First-principles data

Compound & Space group & System & Functional & Remark & Surface formation energy [J/m2] & experiment \\
\hline
ScAsO4 & I41md & (110) surface & r2SCAN & - & 0.5 & - \\
(011)-oriented ZrTiCr$_2$As$_2$ surface & Pmc2$_1$ & - & r2SCAN & - & 1.7 & - \\
(101)-oriented tetragonal scheelite BVO surface & - & - & r2SCAN & - & 0.4 & - \\
Co2AlSi2 & P3m1 & (10-10) surface, no spin & r2SCAN & - & 2.1 & - \\
(321)-oriented CaIn surface & Pm$\bar{3}$m & - & r2SCAN & perhaps lowered by a distortion & 0.7 & - \\
(021)-oriented MgPt$_3$O$_4$ surface & Cmmm & - & r2SCAN & - & 1.2 & - \\
(11$\bar{2}$)-oriented ZrNb$_3$Cr$_2$Mn$_6$ surface & Cm & - & r2SCAN & - & 2.5 & - \\
(331)-oriented zinc-blende silicon carbide surface & - & - & r2SCAN & may be polar & 3.7 & SiC (hexagonal, P63mc): mean surface energy 3 J/m² \\
(001)-oriented PdZnP$_2$ surface & Pca2$_1$ & - & r2SCAN & - & 0.7 & - \\
SiI2F2 & Fmm2 & (010) surface & r2SCAN & - & 0.0 & - \\
(11$\bar{2}$0)-oriented TaNiB surface & P$\bar{6}$2m & spin polarisation off & r2SCAN & - & 3.4 & - \\
GeS (germanium monosulfide) & P6$_3$mc & (20$\bar{2}$1) surface & r2SCAN & - & 0.2 & - \\
Bi$_2$SiO$_5$ (bismuth metasilicate) & Cmc2$_1$ & (010) surface & r2SCAN & - & 0.7 & - \\
(111)-oriented Zr$_3$NbNi$_2$ surface & Fd$\bar{3}$m & spin polarisation off & r2SCAN & perhaps lowered by a distortion & 2.0 & - \\
(041)-oriented W$_2$MnB$_2$ surface & Cmmm & - & r2SCAN & - & 3.1 & - \\
(310)-oriented Fe$_4$Ir surface & I4/m & - & r2SCAN & - & 2.5 & - \\
(10$\bar{1}$1)-oriented VCr$_2$P$_3$ surface & P6$_3$/mcm & - & r2SCAN & - & 1.6 & - \\
(01$\bar{1}$1)-oriented La$_{13}$Gd$_3$O$_{23}$ surface & P3m1 & - & r2SCAN & may be polar & 0.8 & - \\
(130)-oriented Ti$_4$BN$_2$ surface & Cmcm & - & r2SCAN & - & 2.1 & - \\
LiLa2YHfTiO9 & P-1 & (1-13) surface & r2SCAN & - & 1.2 & - \\
(312)-oriented Fe$_6$CoPt surface & Pm$\bar{3}$ & - & r2SCAN & - & 2.3 & - \\
MnSi (manganese monosilicide) & P2$_1$/c & (010) surface & r2SCAN & - & 1.7 & - \\
FeCoNi4 & Pmmm & (021) surface & r2SCAN & - & 2.5 & - \\
(001)-oriented Ti$_4$MoNi$_3$ surface & Pmm2 & spin polarisation off & r2SCAN & - & 1.6 & - \\
(10$\bar{1}$4)-oriented calcite-type cobalt(II) carbonate surface & - & - & r2SCAN & - & 0.6 & - \\
(100)-oriented Na$_4$Li$_7$Cu$_3$SnTe$_9$ surface & C222$_1$ & - & r2SCAN & - & 0.2 & - \\
(010)-oriented LiGaSiSe$_4$ surface & Pc & - & r2SCAN & - & 0.4 & - \\
(10$\bar{1}$0)-oriented ZnMnO$_2$ surface & P3m1 & - & r2SCAN & - & 1.1 & - \\
(100)-oriented Ba$_2$Fe$_3$RuGe$_4$ surface & C2 & - & r2SCAN & - & 0.9 & - \\
AlBO$_3$ (aluminum orthoborate) & C2/c & (20$\bar{1}$) surface & r2SCAN & - & 1.2 & - \\
(10$\bar{1}$1)-oriented Ba$_3$Sb$_2$O$_8$ surface & R$\bar{3}$m & - & r2SCAN & - & 0.6 & - \\
(111)-oriented Sc$_6$Ni$_8$Ir$_8$Si$_7$ surface & Fm$\bar{3}$m & spin polarisation off & r2SCAN & - & 1.9 & - \\